Calculated properties

Calculations on Al4PN2As in Amm2 with PET-OMat-S (machine-learned potential) yield an Al₄P₃As–Al₄N₃As mixing energy (Amm2 endmembers as reference) of 70.80 meV per atom.